When Ru3Te2 [R32] is calculated with SCAN, the density of states within about 0.2 eV of the Fermi energy is 1.130 states/eV per atom.
When Fe₃In₂B₂ [Cmmm] (spins ferromagnetic) is calculated with r2SCAN meta-GGA, the density of states within about 0.4 eV of the Fermi energy is 0.488 states/eV per atom, the spin polarisation of the electronic states near the Fermi level is -34.92 % and the maximum spin magnetic moment on a single atom is 2.681 μ_B.
We ran LMBJ on CaN₆ [Fddd] (remark: doubtful) and found that its orientationally averaged effective hole mass (harmonic average) is 4.000 mₑ.
When an isolated sheet of ordered ZrS₀.₅Se₁.₅ is calculated with DFT (PBEsol), the E_vac − E_VBM is 5.6 eV.
When HgFeC4N4S4 [I-4] is calculated with r2SCAN meta-GGA, the lattice parameter a is 11.26 Å, the c-axis lattice parameter is 4.388 Å, the calculated density is 2.916 g/cm³ and the mean distance to the closest neighbouring atom is 1.462 Å.
We ran r2SCAN meta-GGA on PtPdCdIn [Pmmm] and found that its E_form is -0.5 eV per atom.
We ran DFT (PBEsol) on PdFeCoNi [Pmmm] (at 3 GPa) and found that its V/N is 12 Å³/atom.
When Ti₂MnAu₉ [P4/mmm] is calculated with DFT (PBEsol), the V/N is 17 Å³/atom.
We ran DFT (PBEsol) on RuCoCuAl [P4mm] (+2.25% shear strain between [001] and [110]) and found that its density of states within about 0.2 eV of the Fermi energy is 1.170 states/eV per atom, its mean Fermi velocity ⟨v_F⟩ is 2.587 10⁵ m/s, its spin polarisation of the electronic states near the Fermi level is -38.61 %, its maximum spin magnetic moment on a single atom is 1.062 μ_B, its strain energy E_s is 2.892 meV atom⁻¹ and its stress in shear is 3.416 GPa.
We ran HSE06 hybrid DFT on Cu₂SiSe₃ [Cm] (Cm order with 50% unlike pairs) (remark: doubtful: it includes the strain energy of another functional's geometry) and found that its total-energy difference E − E(ordered Imm2) is 112.5 meV atom⁻¹.
We ran HSE06+D3 on C₁₁H₈BrN₃O [P1̄] and found that its computed minimum direct band gap is 3.317 eV.
We ran r2SCAN meta-GGA on PtNiAl₂ [Pm3̄m] and found that its E_form is -0.9 eV per atom.